| Crystal | Space group | System | Theory | Remark | Isotropic hf interaction constant a of ⁶⁹Ga [MHz] | ⁶⁹Ga anisotropic hyperfine parameter b (A∥ = a + 2b) [MHz] |
|---|---|---|---|---|---|---|
| wurtzite GaN | - | defect pair of a substitutional Mn impurity at the Ga site and the N self-interstitial, charge -1, spin 2, about Cs symmetry, nucleus: Ga with 4 N at 1.92 to 1.96 Å, 3.07 Å from the atom with the most spin, mean of 2 alike | DD-PBE0 on HSE06 geometries | the isotropic part lacks core polarization | 8.48 | 0.78 |
| β-Ga2O3 | C2/m | Li on Ga's site next to interstitial Li, charge 0, spin 1/2, on the Ga site with 4 O at a mean 1.84 Å, about C1 symmetry, nucleus: Ga with 6 O at 1.93 to 2.06 Å, 2.0 Å from the atom with the most spin | HSE06 | a lower, rearranged state exists; the isotropic part lacks core polarization | -62.9 | 0.34 |
| zincblende GaAs | - | defect pair of a Ga-on-As antisite and a substitutional S impurity at the As site, charge 0, spin 1/2, about C1 symmetry, nucleus: Ga with 1 Ga at 2.37 Å and 3 As at 2.46 to 2.47 Å, 2.37 Å from the atom with the most spin | PBEsol on HSE06 geometries | sensitive to the k-mesh; rough, as it's sensitive to the k-mesh; the isotropic part lacks core polarization | -41.6 | 0.02 |